Calculated properties

MoF4 [Fddd]; r2SCAN+rVV10; density 5.05 g/cm³; energy above competing phases 28 meV/atom; cohesive energy 4.54 eV/atom [expt.: MoF4 (phase not stated): cohesive energy 4.4 eV per atom (heats of formation)]
Gd2NHCl2 [P-4m2]; PBE; density 5.53 g/cm³; energy above competing phases -1 meV/atom; cohesive energy 4.70 eV/atom
LiZn2AlSe4 [I-42m]; r2SCAN+rVV10; density 4.43 g/cm³; energy above competing phases 6 meV/atom; cohesive energy 3.47 eV/atom
orthorhombic CaVO3; r2SCAN; density 4.33 g/cm³; energy above competing phases -16 meV/atom; cohesive energy 6.08 eV/atom; states at Fermi level 0.31 per eV per atom [expt.: density 4.291 g/cm³ (perovskite type, X-ray cell volume)]
TaTe2 [P-3m1]; r2SCAN+D4; density 8.65 g/cm³; energy above competing phases 36 meV/atom; states at Fermi level 0.62 per eV per atom [expt.: TaTe2 (phase not stated): density 9.4 g/cm³ (monoclinic)]
LuCoB2 [Pnma]; r2SCAN; density 9.86 g/cm³; energy above competing phases 54 meV/atom; cohesive energy 5.93 eV/atom; states at Fermi level 0.24 per eV per atom
La8Ni2Sb5 [P1], no spin; r2SCAN; density 6.63 g/cm³; cohesive energy 4.63 eV/atom; states at Fermi level 0.67 per eV per atom
Ti(SeO3)2 [P21]; r2SCAN+rVV10; density 4.13 g/cm³; energy above competing phases 10 meV/atom; cohesive energy 4.71 eV/atom
AgTiF6 [P-1]; r2SCAN; density 4.04 g/cm³; energy above competing phases -6 meV/atom; cohesive energy 4.37 eV/atom
HSi2O3Cl [Cm]; optB86b-vdW; density 2.02 g/cm³; energy above competing phases 35 meV/atom
Hg2GeTe4 [I-42m]; PBE; density 6.48 g/cm³; energy above competing phases 93 meV/atom; cohesive energy 2.00 eV/atom; states at Fermi level 0.14 per eV per atom
BaNiC2 [Cmcm]; r2SCAN+rVV10; density 5.88 g/cm³; energy above competing phases 9 meV/atom; cohesive energy 5.76 eV/atom
Ba2FeTiO6 [R-3m]; r2SCAN; density 5.90 g/cm³; energy above competing phases 0 meV/atom; cohesive energy 5.88 eV/atom
NiCrF6 [R-3]; r2SCAN+U; density 4.00 g/cm³; energy above competing phases -31 meV/atom
HgNi3SbO8 [R-3m]; r2SCAN+U; density 5.61 g/cm³; energy above competing phases 89 meV/atom; states at Fermi level 0.16 per eV per atom
Rb2IBr [R-3m]; r2SCAN+rVV10; density 3.55 g/cm³; energy above competing phases 6 meV/atom; cohesive energy 2.99 eV/atom
Y2MnTe4 [Fd-3m]; PBE; density 5.12 g/cm³; energy above competing phases 38 meV/atom; cohesive energy 4.17 eV/atom
Cs2LiLaBi2 [P-4m2]; r2SCAN; density 5.25 g/cm³; energy above competing phases -6 meV/atom; cohesive energy 2.72 eV/atom
BaThO3 [Pnma]; r2SCAN; density 7.58 g/cm³; energy above competing phases 10 meV/atom; cohesive energy 6.93 eV/atom [expt.: BaThO3 (perovskite type): density 7.68 g/cm³ (X-ray cell volume)]
FeWN2 [P63/mmc]; r2SCAN; density 11.32 g/cm³; energy above competing phases -10 meV/atom; cohesive energy 5.96 eV/atom; states at Fermi level 0.33 per eV per atom
LiCoCl3 [R3c]; r2SCAN; density 3.05 g/cm³; energy above competing phases 39 meV/atom; cohesive energy 3.44 eV/atom
K2NaSb [P63/mmc]; r2SCAN; density 2.46 g/cm³; energy above competing phases -16 meV/atom; cohesive energy 1.92 eV/atom
KCrTi2O6 [P2/m]; r2SCAN+U; density 3.45 g/cm³; energy above competing phases 64 meV/atom
Y4O4BrCl3 [P4mm]; PBE; density 3.98 g/cm³; energy above competing phases 39 meV/atom; cohesive energy 5.95 eV/atom